[DFT-PBEsol] Ca2CuO2Br2, sheet: lowest optical phonon frequency at Γ (imaginary shown as negative) = 55.83 cm⁻¹
[DFT (LDA)] TiSnS4 in Imma: atomic volume = 20 Å³/atom
[DFT-PBE] ordered Sn0.2Si0.8 in R-3m: calculated density = 3.303 g cm⁻³, ⟨dNN⟩ = 2.411 Å, cell length a = 4.027 Å, c lattice constant = 49.61 Å, ⟨dNN⟩ (Sn site, 4-fold coordination) = 2.556 Å
[DFT (LDA)] MgCd3S2Se2 in Amm2: directionally averaged hole effective mass (harmonic mean) = 0.279 m_e
[HSE06@PBE] GeSb2S2Te2, isolated sheet, +1.6% biaxial strain in its plane: theoretical Eg^dir = 1.409 eV
[DFT-PBE] Cd3Zn3SSe5 in P3m1: elastic-constant Debye temperature TD = 219.2 K
[PET-OMat-S (machine-learned potential)] Ni5Zn4Si in P4/mmm: atomic volume = 12 Å³/atom
[DFT-PBEsol] PdSeO4 in C2/c, +2.4% shear strain between [100] and [010]: ⟨dNN⟩ = 1.741 Å, shortest O–neighbor distance in the first coordination shell = 1.689 Å, distance from O to its farthest first-shell neighbor = 1.695 Å
[DFT-PBEsol] InGa3Al2N6 in P3m1: cell length a = 3.210 Å, c lattice constant = 15.74 Å, calculated density = 5.461 g cm⁻³, ⟨dNN⟩ = 1.937 Å
[DFT (r2SCAN)] Al3PAsSb in Imm2: directionally averaged hole effective mass (harmonic mean) = 0.272 m_e
[PBEsol+D3(BJ)] rutile GeO2, +1.5% biaxial strain in the (001) plane, other dimensions held: strain energy = 5.945 meV per atom, ⟨σ∥⟩ (tension positive) = 6.929 GPa
[DFT-PBEsol] ZrN in P63/mmc, +1% uniaxial strain along [0001] (remark: doubtful): ⟨vF⟩ = 4.753 10⁵ m/s
[PET-OMat-S (machine-learned potential)] HfTiN in Cmmm, -0.5% uniaxial strain along [100]: atomic volume = 14 Å³/atom
[DFT (LDA)] ordered GaTa0.5Nb0.5N2 in P3m1, P3m1 order with 20% unlike pairs (remark: doubtful: it includes the strain energy of another functional's geometry): energy difference ΔE with respect to the P-6m2 arrangement having 40% dissimilar-atom pairs = 106.9 meV per atom
[PET-OMat-S (machine-learned potential)] LaEuP2O8 in I-4m2, +2% biaxial strain in the (110) plane: strain energy = 4.775 meV per atom, ⟨σ∥⟩ (tension positive) = 2.738 GPa
[vdW-DF-C09] CrSSe in P2/m (remark: doubtful): theoretical electronic band gap = 0.0 eV
[DFT (LDA)] Fe3PtNi3 in R3m, -2.4% biaxial strain in the (0001) plane: mean density of states in a window of roughly ±0.2 eV centred on EF = 0.921 states/eV per atom, spin polarisation in the vicinity of the Fermi level = -57.50 %, max. atomic spin moment ms = 2.666 μ_B
[DFT (r2SCAN)] TiSiO4 in F-43m: enthalpy of formation = -3.1 eV atom⁻¹
[PBE+D3(BJ)] LiAuS in P6_3/mmc (remark: doubtful: it relaxed to a cell whose proportions differ from the given one's by over 8%; without LO-TO splitting): maximum zone-center phonon frequency (no LO-TO splitting) = 315 cm⁻¹
[DFT (r2SCAN)] Rb2LiMoF6 in Fm-3m: magnetization M = 0.3 Bohr magnetons per atom
[DFT-PBEsol] TiGeO4 in Cmmm, at 2.5 GPa: atomic volume = 10 Å³/atom
[DFT-PBE] Sr3Fe2Al7 in R-3m: enthalpy of formation = -0.2 eV atom⁻¹
[PBEsol+D3] ordered ZnS0.75Te0.25 in P3m1: enthalpy of formation = -0.7 eV atom⁻¹
[DFT-PBE] ordered Sc0.5Ga0.5N in R-3m, on the lattice of ScInN2: lowest optical phonon frequency at Γ (imaginary shown as negative) = -90.72 cm⁻¹
[WC] NiAg in R-3m: ⟨vF⟩ = 3.070 10⁵ m/s
[optB88-vdW] SnGeSiN4 in Cm: theoretical electronic band gap = 0.9 eV
[DFT (r2SCAN)] Ti3CuAl2 in P2/m, +6.75% shear strain between [001] and [010]: mean density of states in a window of roughly ±0.4 eV centred on EF = 0.888 states/eV per atom
[rev-vdW-DF2] WS2 in P-3m1: mean density of states in a window of roughly ±0.2 eV centred on EF = 0.371 states/eV per atom, ⟨vF⟩ = 4.479 10⁵ m/s, E − E_2H = 292.4 meV per atom
[PET-OMAD-S (machine-learned potential)] ordered Ta0.5Nb0.5N in P-3m1, -1.2% biaxial strain in the (0001) plane: atomic volume = 10 Å³/atom
[DFT-PBEsol] TiO2 in P6_222: theoretical Eg^dir = 3.408 eV; vs experiment: TiO2 (anatase, I41/amd): smallest direct gap 3.5 eV
[DFT-PBEsol] TaNbO5 in P2/m: atomic volume = 14 Å³/atom
[DFT-PBEsol] Cu2TiSnO6 in R3: enthalpy of formation = -1.6 eV atom⁻¹